Relaxed structures from a DFT study of these cases:
- an O vacancy with added N near the interface of orthorhombic Hf0.5Zr0.5O2(100) on amorphous Al2O3
- an O vacancy near the interface of orthorhombic Hf0.5Zr0.5O2(100) on amorphous Al2O3

They can include metastable forms and reference structures, such as a clean host or a free molecule. Learned potentials proposed many of the starting structures, and made any amorphous part.

A periodic cell (Al54Hf25NO180Zr25, charge +3), relaxed in r2SCAN:
285
Lattice="11.3069 0 0 0.0483 11.343 0 0 0 24.4208" pbc="T T T"
O 6.198 1.59 0.112
O 7.093 3.976 0.104
O 3.623 8.191 0.096
O 7.476 8.725 0.105
O 4.499 10.745 0.084
O 1.385 3.425 0.182
O 4.673 4.487 0.223
O 8.608 6.151 0.156
O 10.069 10.106 0.368
O 8.92 2.188 0.451
O 11.119 6.466 0.509
O 1.825 11.009 0.498
Zr 4.13 6.393 1.043
Zr 6.409 11.099 0.959
Zr 8.854 4.294 1.147
Zr 1.9 1.665 1.151
Zr 11.078 8.344 1.202
Hf 1.061 5.083 1.414
Hf 9.852 0.638 1.539
Hf 5.531 3.048 1.458
Hf 7.521 7.245 1.491
Hf 3.234 9.741 1.456
O 3.777 1.82 1.816
O 1.523 8.612 2.048
O 8.161 10.954 1.968
O 10.636 4.045 2.065
O 5.907 6.194 2.22
O 9.424 7.948 2.406
O 0.389 1.152 2.497
O 2.775 5.656 2.525
O 5.06 10.234 2.483
O 7.292 3.432 2.582
O 6.056 1.222 2.7
O 3.84 8.016 2.723
O 1.612 3.407 2.78
O 8.347 5.7 2.786
O 10.557 10.295 2.844
O 0.35 6.415 3.1
O 7.069 8.563 3.104
O 2.615 10.953 3.116
O 9.366 1.781 3.202
O 4.854 3.952 3.218
Zr 4.321 0.671 3.708
Zr 8.781 9.687 3.688
Zr 11.117 2.917 3.768
Zr 6.564 5.155 3.848
Zr 2.084 7.451 3.769
Hf 7.53 1.876 4.06
Hf 3.043 4.111 4.097
Hf 9.853 6.404 4.054
Hf 5.295 8.684 4.075
Hf 0.777 10.922 4.082
O 3.128 2.043 4.625
O 0.91 8.882 4.639
O 7.69 11.143 4.626
O 9.964 4.367 4.653
O 5.406 6.64 4.692
O 0.113 1.304 5.135
O 2.377 5.852 5.129
O 9.18 8.125 5.088
O 4.653 10.42 5.135
O 6.905 3.566 5.199
O 5.76 1.341 5.342
O 1.262 3.586 5.395
O 8.057 5.867 5.377
O 3.514 8.159 5.375
O 10.332 10.4 5.423
O 8.809 2.058 5.824
O 4.301 4.321 5.839
O 11.086 6.596 5.813
O 6.58 8.878 5.808
O 2.044 11.105 5.845
Zr 1.901 1.82 6.38
Zr 8.72 4.124 6.386
Zr 4.191 6.394 6.382
Zr 10.974 8.657 6.372
Zr 6.481 10.94 6.354
Hf 9.946 0.647 6.702
Hf 5.471 2.915 6.707
Hf 0.931 5.178 6.699
Hf 7.727 7.456 6.689
Hf 3.223 9.725 6.723
O 3.755 1.747 7.276
O 10.544 4.036 7.298
O 6.044 6.294 7.252
O 1.498 8.604 7.297
O 8.296 10.829 7.295
O 2.693 5.687 7.723
O 0.415 1.136 7.752
O 7.227 3.463 7.781
O 9.484 7.986 7.77
O 5.015 10.235 7.824
O 6.145 1.184 7.971
O 1.562 3.418 8.029
O 8.412 5.714 8.003
O 3.863 7.982 7.996
O 10.622 10.224 8.039
O 9.363 1.825 8.461
O 4.865 4.011 8.48
O 0.329 6.323 8.466
O 7.124 8.547 8.458
O 2.643 10.819 8.524
Zr 4.347 0.656 8.969
Zr 11.048 2.926 9.025
Zr 6.583 5.21 8.998
Zr 2.072 7.415 8.979
Zr 8.826 9.73 9.032
Hf 3.045 4.051 9.312
Hf 9.832 6.433 9.339
Hf 0.774 10.875 9.282
Hf 7.55 1.972 9.351
Hf 5.327 8.639 9.358
O 5.329 6.602 9.823
O 3.1 1.997 9.873
O 0.886 8.838 9.941
O 7.773 11.27 9.925
O 9.988 4.429 9.99
O 2.375 5.76 10.248
O 0.109 1.24 10.319
O 6.957 3.663 10.4
O 9.251 8.15 10.454
O 5.679 1.441 10.556
O 7.993 5.98 10.584
O 4.664 10.406 10.575
O 1.249 3.535 10.718
O 3.465 8.1 10.674
O 10.269 10.456 10.691
O 6.715 8.948 10.982
O 8.851 2.137 11.136
O 4.284 4.249 11.178
O 11.086 6.66 11.245
O 1.961 10.934 11.227
Zr 1.862 1.64 11.485
Zr 6.529 10.998 11.5
Zr 4.099 6.264 11.552
Zr 11.026 8.751 11.618
Zr 8.607 4.265 11.674
Hf 0.84 5.119 11.911
Hf 7.779 7.503 11.962
Hf 3.263 9.621 12.016
Hf 10.011 0.792 12.062
Hf 5.362 2.794 12.18
O 5.863 6.675 12.412
O 3.419 1.955 12.705
O 10.458 4.211 12.668
O 2.412 6.036 12.747
O 8.41 10.949 12.849
O 0.393 1.686 12.917
O 1.417 8.595 12.883
O 6.165 1.024 12.994
O 7.096 3.505 13.011
O 8.333 5.863 13.166
O 9.481 8.219 13.222
N 5.898 9.788 13.325
O 10.976 10.421 13.274
O 3.861 7.956 13.526
O 6.794 8.656 13.646
O 9.442 2.025 13.834
Al 10.973 3.03 13.933
O 1.401 3.899 13.879
O 2.955 10.428 13.865
Al 9.416 9.874 14.049
O 4.428 3.715 14.102
Al 2.158 7.172 14.109
Al 5.522 7.415 14.06
Al 2.889 2.841 14.161
Al 6.991 0.048 14.305
Al 7.903 2.684 14.329
Al 1.229 9.937 14.25
O 0.38 6.435 14.528
O 5.542 10.401 14.601
Al 10.165 7.333 14.745
Al 7.758 5.583 14.808
O 5.995 5.849 14.835
Al 3.994 9.455 15.048
O 7.077 1.515 15.313
Al 4.491 4.994 15.264
O 2.022 8.488 15.344
O 8.254 10.439 15.263
Al 1.009 4.951 15.42
O 2.828 5.779 15.352
O 10.492 8.971 15.396
O 8.173 4.011 15.454
O 2.374 2.131 15.595
O 10.852 3.848 15.595
O 8.889 6.621 15.723
O 5.121 8.115 15.674
O 0.906 10.969 15.711
Al 1.661 0.971 16.597
O 3.455 9.996 16.642
Al 9.437 3.831 16.727
Al 11.178 9.951 16.711
Al 7.335 1.817 17.029
O 4.445 4.783 17.001
Al 8.295 10.197 17.004
Al 6.117 8.036 17.137
Al 2.392 8.644 17.086
O 1.206 5.226 17.227
O 9.079 2.172 17.282
O 7.869 8.54 17.333
Al 2.959 5.614 17.508
O 6.694 6.347 17.473
O 9.891 10.761 17.53
O 7.271 0.164 17.685
O 6.502 3.132 17.655
Al 8.601 6.831 17.686
O 0.409 1.399 17.791
Al 5.985 4.732 17.895
O 3.195 7.33 17.874
O 0.899 9.159 17.895
O 2.693 0.594 17.99
O 9.131 5.042 17.975
O 5.434 9.345 18.087
Al 4.046 10.717 18.137
O 10.376 7.199 18.232
Al 10.065 1.094 18.347
Al 0.195 5.842 18.568
O 5.075 0.4 19.071
Al 1.559 1.158 19.253
O 3.16 5.274 19.32
Al 0.122 8.314 19.343
Al 6.874 0.151 19.417
O 1.256 6.939 19.487
O 5.899 4.848 19.649
O 3.403 9.597 19.632
O 8.014 6.782 19.72
O 10.233 2.192 19.803
O 1.664 2.906 19.75
O 10.874 4.806 19.842
Al 3.083 7.033 19.81
Al 5.161 9.117 19.796
O 8.881 0.237 19.861
Al 9.077 5.149 20.014
O 4.972 7.4 19.957
O 0.524 11.199 20
O 9.904 8.883 20.185
O 8.131 3.734 20.337
Al 3.068 3.85 20.299
Al 6.341 6.364 20.338
O 6.877 1.64 20.362
O 4.482 2.852 20.419
O 6.518 10.083 20.398
Al 4.42 1.116 20.529
Al 0.097 3.276 20.463
O 2.714 0.67 20.607
Al 8.641 2.023 20.635
Al 6.305 3.357 20.577
Al 2.093 10.319 20.742
Al 10.252 10.603 20.654
O 0.961 8.927 20.936
Al 8.93 7.7 21.172
O 9.313 6.006 21.612
O 3.044 7.185 21.768
O 5.006 0.328 22.009
O 2.526 4.321 21.961
O 7.757 8.693 22.048
O 6.421 6.219 22.075
Al 6.329 10.367 22.141
O 0.243 2.792 22.152
O 8.778 2.061 22.396
O 6.281 3.489 22.352
O 0.469 6.399 22.427
Al 0.289 8.162 22.39
O 5.297 8.898 22.448
O 2.827 10.105 22.383
O 10.309 10.581 22.395
Al 2.115 5.927 22.649
Al 3.601 8.563 22.803
Al 1.815 3.006 22.948
O 9.89 8.019 22.925
Al 3.632 0.155 23.141
Al 6.582 7.776 23.085
Al 10.069 6.033 23.314
O 2.75 1.629 23.428
Al 10.203 2.495 23.418
Al 6.052 4.968 23.427
Al 8.841 9.594 23.413
O 7.464 10.907 23.387
Al 7.373 2.469 23.48
O 10.031 4.247 23.788
O 0.834 8.978 23.816
Al 0.244 10.711 23.819
O 11.135 1.124 24.249
O 5.903 6.696 24.316
O 2.4 5.861 24.373

A periodic cell (Al54Hf25NO180Zr25, charge +5), relaxed in r2SCAN:
285
Lattice="11.3069 0 0 0.0483 11.343 0 0 0 24.4208" pbc="T T T"
O 6.191 1.593 0.112
O 7.089 3.986 0.1
O 3.615 8.2 0.087
O 7.432 8.771 0.134
O 4.496 10.755 0.079
O 1.381 3.437 0.191
O 4.666 4.498 0.226
O 8.611 6.168 0.207
O 8.91 2.191 0.45
O 10.061 10.149 0.364
O 11.122 6.505 0.546
O 1.818 11.02 0.511
Zr 6.413 11.091 0.944
Zr 4.121 6.401 1.037
Zr 1.896 1.675 1.149
Zr 8.838 4.296 1.165
Zr 11.074 8.402 1.206
Hf 5.522 3.049 1.448
Hf 1.055 5.095 1.419
Hf 3.232 9.748 1.447
Hf 9.852 0.657 1.533
Hf 7.505 7.264 1.5
O 3.775 1.822 1.824
O 8.164 10.967 1.981
O 10.629 4.063 2.081
O 1.522 8.621 2.057
O 5.893 6.21 2.232
O 9.422 7.958 2.412
O 0.388 1.159 2.502
O 2.775 5.662 2.528
O 5.058 10.237 2.484
O 7.285 3.434 2.576
O 6.057 1.222 2.693
O 3.84 8.023 2.724
O 1.613 3.41 2.778
O 8.335 5.708 2.802
O 10.579 10.281 2.828
O 0.358 6.409 3.129
O 7.072 8.572 3.129
O 2.62 10.954 3.122
O 9.367 1.79 3.204
O 4.853 3.953 3.217
Zr 4.323 0.674 3.689
Zr 8.79 9.696 3.678
Zr 11.117 2.925 3.757
Zr 6.556 5.157 3.837
Zr 2.087 7.453 3.76
Hf 7.526 1.873 4.041
Hf 9.849 6.415 4.043
Hf 3.044 4.117 4.082
Hf 5.291 8.693 4.071
Hf 0.784 10.926 4.069
O 3.132 2.048 4.63
O 7.689 11.143 4.638
O 9.962 4.377 4.655
O 5.411 6.651 4.7
O 0.925 8.888 4.656
O 0.123 1.306 5.134
O 2.386 5.855 5.133
O 9.183 8.131 5.093
O 4.655 10.425 5.149
O 6.91 3.563 5.187
O 5.755 1.343 5.332
O 1.258 3.595 5.384
O 8.046 5.875 5.377
O 3.511 8.163 5.387
O 10.329 10.404 5.403
O 8.819 2.061 5.812
O 4.305 4.325 5.836
O 11.09 6.604 5.823
O 6.567 8.881 5.835
O 2.047 11.102 5.856
Zr 10.991 8.66 6.349
Zr 6.476 10.942 6.341
Zr 1.912 1.826 6.35
Zr 8.724 4.128 6.35
Zr 4.202 6.397 6.363
Hf 9.954 0.653 6.665
Hf 5.473 2.912 6.677
Hf 0.947 5.189 6.672
Hf 7.723 7.457 6.673
Hf 3.231 9.727 6.723
O 3.756 1.752 7.285
O 10.549 4.069 7.29
O 6.043 6.299 7.263
O 1.508 8.604 7.347
O 8.312 10.825 7.287
O 0.42 1.143 7.747
O 2.705 5.691 7.725
O 7.228 3.456 7.754
O 9.484 7.98 7.756
O 5.021 10.233 7.862
O 6.142 1.18 7.958
O 1.577 3.426 8.004
O 8.413 5.702 7.981
O 3.899 7.971 8.015
O 10.667 10.192 8.015
O 9.37 1.823 8.439
O 4.874 4.017 8.474
O 0.357 6.34 8.486
O 7.135 8.537 8.511
O 2.653 10.83 8.532
Zr 4.33 0.665 8.955
Zr 11.054 2.946 8.974
Zr 6.588 5.193 8.959
Zr 2.118 7.399 8.972
Zr 8.849 9.72 8.966
Hf 7.553 1.979 9.294
Hf 3.053 4.062 9.277
Hf 9.842 6.397 9.284
Hf 0.777 10.938 9.251
Hf 5.327 8.637 9.385
O 3.1 2.026 9.881
O 5.411 6.596 9.886
O 7.76 11.26 9.89
O 9.97 4.405 9.965
O 1.122 8.904 10.136
O 0.085 1.291 10.301
O 2.439 5.756 10.259
O 6.973 3.649 10.365
O 9.272 8.131 10.41
O 5.669 1.427 10.541
O 8.019 5.953 10.56
O 10.29 10.438 10.604
O 1.236 3.577 10.684
O 3.541 8.043 10.666
O 4.631 10.374 10.665
O 8.82 2.103 11.113
O 6.725 8.972 11.114
O 4.343 4.246 11.204
O 11.075 6.638 11.23
O 1.9 11.083 11.171
Zr 6.54 11.005 11.408
Zr 1.858 1.743 11.492
Zr 8.616 4.211 11.634
Zr 4.161 6.249 11.564
Zr 10.988 8.709 11.57
Hf 10.038 0.759 11.943
Hf 0.85 5.114 11.924
Hf 7.829 7.419 11.887
Hf 2.92 9.56 11.857
Hf 5.355 2.763 12.177
O 5.926 6.843 12.504
O 10.447 4.156 12.641
O 3.449 1.91 12.712
O 2.452 6.027 12.723
O 8.48 10.847 12.775
O 0.339 1.626 12.893
O 1.313 8.482 12.922
O 6.311 0.966 12.957
O 7.059 3.537 12.991
O 8.337 5.841 13.139
O 9.452 8.196 13.211
O 11.006 10.399 13.174
O 3.847 7.974 13.553
O 9.321 1.954 13.793
O 1.425 3.84 13.769
O 2.836 10.324 13.767
Al 10.946 2.954 13.879
O 6.563 8.937 13.872
Al 9.536 9.834 14.014
O 4.46 3.666 14.127
Al 2.122 7.08 14.122
Al 5.444 7.396 14.141
Al 7.518 0.29 14.16
Al 2.913 2.814 14.158
N 6.298 10.121 14.247
Al 7.877 2.812 14.339
Al 1.125 9.871 14.271
O 0.374 6.334 14.49
Al 10.205 7.298 14.706
O 5.196 10.407 14.696
Al 7.755 5.632 14.796
O 5.975 5.83 14.851
Al 3.726 9.255 15.034
O 7.106 1.575 15.294
Al 4.475 4.943 15.3
O 2.807 5.704 15.3
O 10.668 8.951 15.295
O 8.515 10.549 15.266
O 8.245 4.087 15.442
Al 1.04 4.845 15.402
O 2.046 8.401 15.378
O 10.91 3.71 15.519
O 2.332 2.181 15.601
O 8.85 6.732 15.652
O 5.077 8.086 15.733
O 0.895 10.967 15.7
Al 1.638 0.986 16.588
O 3.403 9.955 16.637
Al 9.537 3.773 16.668
Al 11.196 9.944 16.732
Al 7.343 1.838 17.025
O 4.408 4.804 17.038
Al 8.323 10.228 17.014
O 1.155 5.187 17.203
Al 6.099 8.026 17.19
Al 2.376 8.611 17.169
O 9.089 2.159 17.267
O 7.838 8.575 17.27
O 6.755 6.338 17.482
O 6.535 3.195 17.583
Al 2.886 5.564 17.594
Al 8.645 6.857 17.619
O 9.913 10.731 17.57
O 7.265 0.176 17.655
O 9.509 5.128 17.75
O 0.392 1.412 17.781
Al 5.963 4.754 17.909
O 3.174 7.284 17.907
O 0.905 9.178 17.925
O 2.678 0.605 17.966
O 5.413 9.355 18.09
Al 4.023 10.718 18.112
O 10.331 7.352 18.155
Al 10.065 1.088 18.372
Al 11.254 5.801 18.453
O 5.058 0.412 19.042
Al 1.543 1.175 19.244
Al 0.1 8.294 19.345
Al 6.848 0.155 19.396
O 3.136 5.257 19.37
O 1.156 6.866 19.421
O 3.378 9.614 19.608
O 1.625 2.925 19.748
O 5.878 4.85 19.655
O 8.875 0.244 19.849
O 10.214 2.218 19.796
O 8.052 6.721 19.777
Al 2.998 7.006 19.832
Al 5.126 9.121 19.804
O 10.775 4.867 19.933
O 4.958 7.401 19.942
O 0.504 11.207 19.985
O 9.898 8.871 20.241
O 6.87 1.658 20.32
Al 3.038 3.835 20.335
O 8.105 3.752 20.334
Al 9.044 5.183 20.304
Al 6.319 6.368 20.349
O 4.461 2.848 20.424
O 6.501 10.088 20.381
Al 4.4 1.112 20.51
Al 0.064 3.314 20.467
O 2.694 0.682 20.588
Al 8.627 2.032 20.628
Al 6.271 3.358 20.587
Al 2.073 10.329 20.726
Al 10.242 10.61 20.655
O 0.974 8.907 20.915
Al 8.917 7.732 21.252
O 9.223 6.048 21.808
O 3.006 7.187 21.761
O 4.998 0.332 21.991
O 2.498 4.327 21.981
O 6.38 6.233 22.085
O 7.721 8.724 22.074
Al 6.324 10.369 22.129
O 0.219 2.812 22.153
O 8.768 2.092 22.39
O 6.267 3.494 22.355
Al 0.271 8.197 22.391
O 5.265 8.908 22.43
O 2.808 10.124 22.371
O 10.319 10.616 22.392
O 0.433 6.43 22.452
Al 2.078 5.935 22.659
Al 3.568 8.575 22.792
Al 1.79 3.008 22.956
O 9.877 8.083 22.97
Al 3.629 0.166 23.132
Al 6.541 7.796 23.096
O 2.736 1.634 23.427
Al 10.194 2.516 23.424
Al 6.039 4.975 23.43
Al 10.079 6.067 23.418
Al 8.827 9.633 23.431
O 7.456 10.936 23.375
Al 7.363 2.473 23.481
O 10.043 4.264 23.832
O 0.833 9.007 23.816
Al 0.248 10.743 23.809
O 11.141 1.153 24.255
O 5.907 6.707 24.334
O 2.385 5.875 24.379

A periodic cell (Al54Hf25NO180Zr25, charge +5), relaxed in r2SCAN:
285
Lattice="11.3069 0 0 0.0483 11.343 0 0 0 24.4208" pbc="T T T"
O 6.195 1.597 0.111
O 7.094 3.989 0.098
O 3.618 8.204 0.087
O 7.445 8.771 0.131
O 4.499 10.759 0.078
O 1.387 3.44 0.189
O 4.672 4.501 0.223
O 8.616 6.171 0.202
O 8.914 2.193 0.445
O 10.066 10.153 0.362
O 11.126 6.508 0.542
O 1.822 11.023 0.51
Zr 6.416 11.096 0.944
Zr 4.125 6.403 1.036
Zr 1.898 1.678 1.148
Zr 8.843 4.299 1.161
Zr 11.076 8.404 1.203
Hf 5.525 3.052 1.448
Hf 1.058 5.097 1.417
Hf 3.234 9.751 1.445
Hf 9.854 0.66 1.533
Hf 7.51 7.264 1.5
O 3.777 1.825 1.824
O 8.166 10.97 1.981
O 10.632 4.063 2.079
O 1.523 8.623 2.057
O 5.896 6.211 2.231
O 9.426 7.96 2.412
O 0.389 1.161 2.501
O 2.777 5.664 2.526
O 5.059 10.238 2.483
O 7.287 3.436 2.577
O 6.057 1.224 2.696
O 3.841 8.023 2.723
O 1.614 3.411 2.779
O 8.338 5.708 2.799
O 10.579 10.284 2.827
O 0.359 6.408 3.128
O 7.073 8.573 3.128
O 2.621 10.955 3.123
O 9.367 1.791 3.205
O 4.853 3.955 3.217
Zr 4.324 0.673 3.691
Zr 8.792 9.697 3.679
Zr 11.117 2.926 3.759
Zr 6.558 5.156 3.836
Zr 2.087 7.453 3.759
Hf 7.526 1.873 4.045
Hf 9.851 6.413 4.043
Hf 3.045 4.116 4.083
Hf 5.292 8.691 4.069
Hf 0.785 10.926 4.069
O 3.133 2.046 4.632
O 7.688 11.142 4.642
O 9.961 4.376 4.657
O 5.411 6.649 4.7
O 0.922 8.887 4.657
O 0.122 1.304 5.132
O 2.385 5.853 5.132
O 9.181 8.129 5.093
O 4.655 10.422 5.149
O 6.906 3.562 5.191
O 5.754 1.34 5.341
O 1.257 3.593 5.387
O 8.046 5.873 5.376
O 3.508 8.161 5.383
O 10.323 10.403 5.4
O 8.817 2.061 5.816
O 4.303 4.32 5.839
O 11.089 6.603 5.822
O 6.566 8.879 5.836
O 2.048 11.101 5.858
Zr 10.986 8.659 6.349
Zr 6.471 10.939 6.345
Zr 1.913 1.823 6.353
Zr 8.715 4.127 6.354
Zr 4.2 6.394 6.363
Hf 9.951 0.65 6.665
Hf 5.468 2.908 6.687
Hf 0.941 5.186 6.673
Hf 7.719 7.453 6.676
Hf 3.233 9.723 6.723
O 3.753 1.748 7.296
O 10.541 4.067 7.294
O 6.043 6.287 7.261
O 8.303 10.831 7.298
O 1.502 8.611 7.353
O 0.416 1.14 7.74
O 2.699 5.687 7.722
O 7.226 3.447 7.767
O 9.479 7.979 7.759
O 5.02 10.23 7.866
O 6.137 1.174 7.977
O 1.566 3.424 8.011
O 8.407 5.7 7.987
O 3.897 7.967 8.005
O 10.661 10.19 8.006
O 9.363 1.814 8.45
O 4.866 4.009 8.479
O 0.345 6.346 8.486
O 7.133 8.534 8.508
O 2.66 10.821 8.535
Zr 4.329 0.655 8.972
Zr 11.042 2.951 8.976
Zr 6.579 5.189 8.967
Zr 2.119 7.39 8.966
Zr 8.84 9.718 8.966
Hf 0.782 10.93 9.234
Hf 7.548 1.961 9.312
Hf 3.046 4.053 9.282
Hf 9.831 6.401 9.293
Hf 5.326 8.631 9.389
O 3.08 2.015 9.889
O 5.389 6.583 9.87
O 7.769 11.249 9.937
O 9.968 4.413 9.979
O 1.15 8.901 10.155
O 0.096 1.287 10.28
O 2.413 5.745 10.253
O 6.95 3.631 10.384
O 9.258 8.132 10.426
O 5.651 1.407 10.57
O 8.001 5.952 10.571
O 10.321 10.421 10.576
O 1.215 3.568 10.698
O 3.54 8.032 10.653
O 4.62 10.369 10.675
O 8.839 2.124 11.124
O 6.695 8.949 11.1
O 4.314 4.227 11.198
O 11.062 6.629 11.237
O 1.886 11.093 11.17
Zr 1.85 1.746 11.504
Zr 6.535 11.002 11.474
Zr 8.595 4.227 11.64
Zr 4.132 6.236 11.56
Zr 10.992 8.695 11.576
Hf 2.907 9.557 11.821
Hf 10.051 0.73 11.869
Hf 0.818 5.097 11.938
Hf 7.809 7.429 11.913
Hf 5.363 2.773 12.17
O 5.899 6.724 12.486
O 3.45 1.9 12.714
O 10.402 4.135 12.679
O 2.424 5.998 12.723
O 8.561 10.858 12.722
O 0.277 1.621 12.893
O 1.322 8.462 12.921
O 6.442 1.046 12.966
O 7.029 3.624 13.001
O 8.348 5.873 13.173
O 9.481 8.193 13.204
O 11.03 10.385 13.167
O 3.862 7.917 13.538
N 6.297 9.83 13.583
O 2.858 10.306 13.743
O 1.402 3.816 13.771
O 6.737 8.645 13.774
O 9.177 1.899 13.856
Al 10.911 2.935 13.899
Al 9.539 9.829 13.993
Al 7.781 0.521 14.096
O 4.458 3.652 14.133
Al 2.129 7.071 14.118
Al 5.441 7.307 14.14
Al 2.909 2.807 14.157
O 5.309 10.227 14.195
Al 1.152 9.861 14.262
Al 7.772 2.911 14.387
O 0.374 6.329 14.502
Al 10.212 7.305 14.71
Al 7.77 5.678 14.831
O 5.979 5.79 14.892
Al 3.788 9.256 14.991
O 8.394 10.536 15.173
O 7.068 1.625 15.323
Al 4.468 4.911 15.32
O 2.807 5.686 15.303
O 10.646 8.968 15.298
Al 1.033 4.833 15.407
O 2.071 8.409 15.363
O 10.894 3.694 15.533
O 8.247 4.137 15.481
O 2.332 2.187 15.607
O 8.87 6.76 15.682
O 5.11 8.11 15.697
O 0.911 10.963 15.686
Al 1.642 0.981 16.583
O 3.456 9.986 16.583
Al 9.531 3.786 16.7
Al 11.197 9.953 16.721
Al 8.291 10.253 16.948
Al 7.323 1.858 17.044
O 4.401 4.806 17.057
Al 2.407 8.646 17.142
O 1.15 5.189 17.205
Al 6.113 8.051 17.163
O 9.076 2.174 17.283
O 7.847 8.6 17.262
O 6.755 6.364 17.483
O 9.888 10.761 17.494
O 7.258 0.189 17.649
O 6.536 3.224 17.608
Al 2.88 5.582 17.593
Al 8.65 6.888 17.643
O 0.391 1.401 17.773
O 9.506 5.144 17.782
Al 5.961 4.784 17.92
O 3.179 7.304 17.891
O 0.925 9.197 17.907
O 2.681 0.599 17.959
O 5.418 9.364 18.076
Al 4.045 10.734 18.089
O 10.346 7.369 18.157
Al 10.059 1.089 18.363
Al 11.266 5.817 18.461
O 5.067 0.421 19.037
Al 1.548 1.177 19.237
Al 0.12 8.312 19.337
Al 6.861 0.157 19.391
O 3.139 5.274 19.368
O 1.17 6.882 19.415
O 3.383 9.623 19.588
O 1.636 2.929 19.738
O 5.884 4.871 19.665
O 8.891 0.248 19.83
O 10.226 2.224 19.79
O 8.062 6.741 19.765
Al 3.009 7.024 19.828
Al 5.131 9.134 19.789
O 10.797 4.875 19.937
O 4.962 7.416 19.944
O 0.512 11.207 19.978
O 9.914 8.882 20.237
O 6.885 1.665 20.31
Al 3.047 3.845 20.326
O 8.116 3.763 20.327
Al 9.059 5.192 20.284
O 4.471 2.857 20.414
Al 6.329 6.389 20.352
O 6.506 10.093 20.376
Al 4.408 1.12 20.505
Al 0.077 3.318 20.464
O 2.701 0.689 20.582
Al 8.639 2.044 20.621
Al 6.282 3.369 20.579
Al 2.086 10.335 20.719
Al 10.251 10.618 20.654
O 0.988 8.914 20.912
Al 8.931 7.744 21.247
O 9.233 6.056 21.793
O 3.015 7.194 21.761
O 5.007 0.34 21.985
O 2.505 4.331 21.975
O 0.228 2.813 22.149
O 6.396 6.244 22.086
O 7.731 8.733 22.069
Al 6.331 10.373 22.126
O 6.277 3.5 22.349
O 8.775 2.096 22.384
O 0.441 6.435 22.448
Al 0.282 8.201 22.387
O 5.277 8.915 22.438
O 2.822 10.129 22.364
O 10.324 10.626 22.39
Al 2.087 5.939 22.656
Al 3.579 8.579 22.792
Al 1.799 3.012 22.953
O 9.886 8.088 22.963
Al 3.64 0.172 23.128
Al 6.554 7.803 23.099
O 2.743 1.637 23.426
Al 10.201 2.519 23.419
Al 6.048 4.98 23.427
Al 10.084 6.07 23.409
Al 8.834 9.639 23.429
O 7.461 10.941 23.375
Al 7.369 2.476 23.478
O 10.048 4.267 23.826
O 0.839 9.012 23.812
Al 0.253 10.748 23.809
O 11.146 1.157 24.254
O 5.912 6.712 24.334
O 2.39 5.877 24.377
